Calculated properties

According to PBE+D3(BJ), Ag2I3 [R-3c] has a calculated band gap Eg of 0.00 eV.

At the HSE06 level, Ca2PbP2 [P-4m2] shows a calculated band gap Eg of 0.50 eV.

At the rev-vdW-DF2 level, orthorhombic WMo3S8 [No. 25] (+1% biaxial strain in the (010) plane) shows a calculated band gap Eg of 0.81 eV.

At the PBEsol level, tetragonal LaIn2Sn [No. 123] (+0.5% biaxial strain in the (110) plane) shows a calculated band gap Eg of 0.00 eV.

According to HSE06@PBE, tetragonal Zr3GeO8 [No. 121] has a calculated band gap Eg of 6.02 eV.

According to r2SCAN, BaPbTi2O6 [P4/mmm] has a calculated band gap Eg of 1.87 eV.

According to LDA, trigonal CdZn3S2Se2 [No. 156] has a calculated band gap Eg of 0.46 eV.

At the PBEsol level, orthorhombic Fe2Ga [No. 65] (on the lattice of Fe2Sn) shows a calculated band gap Eg of 0.00 eV.

According to PBE, orthorhombic SrPbZr2O6 [No. 25] has a calculated band gap Eg of 3.33 eV.

According to r2SCAN, monoclinic LuScSi2O7 [No. 5] has a calculated band gap Eg of 5.40 eV.

At the HSE06@PBE level, hexagonal CaGa2P2 [No. 194] (+1.6% biaxial strain in the (0001) plane) shows a calculated band gap Eg of 0.65 eV.

At the GW (G₀W₀@PBE) level, trigonal Ga3PAs2 [No. 156] shows a calculated band gap Eg of 1.33 eV.

When CsBr (Pm-3m) is measured, the band gap is 7.3 eV. At the GW (G₀W₀@PBE) level, CsCl-type cesium bromide [No. 221] shows a calculated band gap Eg of 6.59 eV.

According to PBE+D3(BJ), tetragonal Ag2AlGaSe4 [No. 82] has a calculated band gap Eg of 0.65 eV.

At the PBEsol level, trigonal LiAuB2C2 [No. 164] shows a calculated band gap Eg of 0.00 eV.

According to HSE06@PBE, Li3NbS4 [P-43m] (+2.25% biaxial strain in the (001) plane) has a calculated band gap Eg of 4.06 eV.

According to PBEsol, rhombohedral Ge7Si3 [No. 160] has a calculated band gap Eg of 0.28 eV.

At the GW (G₀W₀@PBE) level, tetragonal YAlN2 [No. 123] shows a calculated band gap Eg of 0.82 eV.

According to HSE06@PBE, Hg2CdTe3 [C2] has a calculated band gap Eg of 1.16 eV.

At the HSEsol level, tetragonal MgPb3O4 [No. 107] shows a calculated band gap Eg of 2.98 eV.

At the B3LYP level, monoclinic Sn3Si5 [No. 6] shows a calculated band gap Eg of 1.35 eV.

According to PBE, Mg6CoNi2 [P2] (+2% biaxial strain in the (001) plane) has a calculated band gap Eg of 0.00 eV.

At the MS2 level, orthorhombic ZrTi3Si4 [No. 25] shows a calculated band gap Eg of 0.00 eV.

According to PBE, tetragonal aluminum tantalate (AlTaO4) [No. 109] (+1.5% biaxial strain in the (001) plane) has a calculated band gap Eg of 2.70 eV.